Calculated properties

Q: What does DFT (r2SCAN) give for Au at an interstitial site in boron carbide (Cm) (remark: the spin is unsure; a lower state may be missing; this charge state isn't settled)?
A: The local moment on the Au atom (charge +2, in its PAW sphere) is 0.15 μB and the local moment on the Au atom (charge -2, in its PAW sphere) is 0.10 μB.